DFT results

KB3S5 in C2, gap: HSE06, wavelength: 589, thickness: 500 / DFT (r2SCAN) / calculated Kane energy of the transition across the least direct gap: 0.07 eV
lanthanum aluminum nitride LaAlN2 in No. 15 / hybrid DFT (HSE06) (remark: without LO-TO splitting) / highest zone-center phonon frequency: 877 cm-1
copper beryllium aluminum oxide CuBeAlO3 in No. 156 / DFT (r2SCAN) / shear modulus: 106 GPa / Young's modulus: 270 GPa
Na2In2Sb7As in No. 11, temperature: 600, bands: hse06, carriers: electrons, doping: 19 / r²SCAN's bands fitted to HSE06's (with spin-orbit coupling) / band gap of the bands used, in HSE06 with spin-orbit coupling: 0.72 eV
nickel phosphide NiP2 in No. 58 / DFT-PBEsol / density: 4.97 g/cm³ / energy above competing phases: 6 meV/atom / states at Fermi level: 0.24 per eV per atom; vs experimental value: NiP2 (C2/c): density = 4.62 g/cm³
β-NaFeO2-type MgSnN2 / hybrid DFT (HSE06) / net magnetic moment: 0.0 μB/atom
cesium rubidium hydride Cs2RbH3 in No. 164 / hybrid DFT (HSE06) / calculated least direct gap: 3.39 eV
yttrium iron oxide YFeO3 in No. 161 / r²SCANh / calculated band gap: 3.4 eV; vs experimental value: YFeO3 (Pnma): band gap = 2.6 eV